Calculated properties

| Compound | Space group | System | Functional | Result | expt. |
|---|---|---|---|---|---|
| Hf5NiAs3 | P63/mcm | - | DFT (r2SCAN) | bulk modulus K 149 GPa | - |
| CaMg2N2 | P-3m1 | - | DFT (r2SCAN) | bulk modulus K 111 GPa | - |
| CuZn2GaTe4 | I-4 | - | DFT (r2SCAN) | bulk modulus K 52 GPa | - |
| CdTe(211) surface | - | - | DFT (r2SCAN) | specific surface energy 0.4 J/m2 | - |
| ZrSnSe4 | P2/m | - | r2SCAN+rVV10 | net magnetic moment μ 0.0 μ_B/atom | - |
| Pt2CdSb | Fm-3m | - | r2SCAN+rVV10 | E_f -0.2 eV atom⁻¹ | - |
| YBiO3 | R3c | - | hybrid DFT (HSE06) | net magnetic moment μ 0.0 μ_B/atom | - |
| Sc3Sb2S | P-3m1 | - | DFT (r2SCAN) | bulk modulus K 78 GPa | - |
| Ni2Ge | Pnma | - | DFT (r2SCAN) | crystallographic density Dx 9.10 g/cm3; E_compound − E_competing phases 3 meV/atom; cohesive energy of the solid 4.65 eV atom⁻¹; density of states at the Fermi level 0.51 per eV per atom | - |
| InAsS4 | I-4 | interstitial Cl | the study of a defect in HSE06 (with r2SCAN's lattice and size correction) | donor level below the CBM (HSE06) 1.55 eV; HSE06 defect acceptor level above the VBM 1.59 eV; distance of the deepest charge transition level from the closer band edge, calculated with HSE06 1.55 eV | - |
| LuAgGe(11-22) surface | P-62m | - | DFT (r2SCAN) | specific surface energy 1.4 J/m2 | - |
| Pt5Te4 | P2_1/c | - | DFT (r2SCAN) | net magnetic moment μ 0.0 μ_B/atom | - |
| Ca6Hg5Tl | Immm | - | r2SCAN+rVV10 | elongation of the equilibrium crystal habit 1; flatness of the Wulff polyhedron 1.009; area-weighted mean surface energy from the Wulff construction 0.83 J/m2; E_f of a 5 nm nanoparticle -0.428 eV atom⁻¹; Wadell sphericity of the Wulff polyhedron 0.93 | - |
| AgH2As3O9 | P-1 | - | r2SCAN+rVV10 | E_f -1.2 eV atom⁻¹ | - |
| Sr7Bi16HgO48 | P-31m | - | DFT (PBEsol) | net magnetic moment μ 0.0 μ_B/atom | - |
| Ag16Cd7Ge8NbTe8Se24 | Cm | - | r2SCAN+rVV10 | E_f -0.3 eV atom⁻¹ | - |
| Ba3LaO4(01-18) surface | R-3m | - | DFT (r2SCAN) | specific surface energy 0.4 J/m2 | - |
| AgSbSe | C2/m | - | r2SCAN+rVV10 | shear modulus μ 17 GPa; E 45 GPa | - |
| Ag3CuS2 | I41/a | - | hybrid DFT (HSE06) | calculated bandgap energy 1.9 eV | Ag3CuS2 (jalpaite, I41/amd): optical gap = 1.05 eV (optical reflectance) |
| Sm3GaS6 | Cmc21 | - | DFT (r2SCAN) | atomic volume 24 Å³ per atom | - |
| low clinoenstatite MgSiO3 | - | - | r2SCAN+U, scaled to measurement | photoluminescence (PL) emission energy of divalent manganese from r2SCAN with a Hubbard U correction 1.83 eV | - |
| SrMgAu | Pnma | - | DFT (r2SCAN) | crystallographic density Dx 6.52 g/cm3; E_compound − E_competing phases -22 meV/atom; cohesive energy of the solid 2.93 eV atom⁻¹; density of states at the Fermi level 0.57 per eV per atom | - |
| HgSnS | P21/m | - | r2SCAN+rVV10 | elongation of the equilibrium crystal habit 1.62; flatness of the Wulff polyhedron 1.041; proportion of the equilibrium particle surface occupied by the dominant facet type 25 %; area-weighted mean surface energy from the Wulff construction 0.29 J/m2; E_f of a 5 nm nanoparticle -0.190 eV atom⁻¹; Wadell sphericity of the Wulff polyhedron 0.91 | - |
| Ca3Ga2Sn3O12 | I4_1/acd | - | a learned potential, on slabs that it relaxed and DFT didn't | weighted surface energy ⟨γ⟩ from the Wulff construction (slabs optimised with an ML potential, not with DFT) 1.65 J/m2; surface area share of the dominant form in the equilibrium morphology (slabs relaxed by ML potential, not DFT) 28 %; flatness of the equilibrium crystal shape from slabs relaxed with a machine-learning potential rather than DFT 1; elongation of the Wulff construction from slabs optimized with a machine learning interatomic potential but not with DFT 1.037; sphericity of the equilibrium crystal shape from slabs relaxed with a machine-learning potential rather than DFT 0.96 | - |